First-principles data

LaAuSb2 (P4/nmm) was studied in HSE06+D3, where its Debye temperature TD equals 246 K.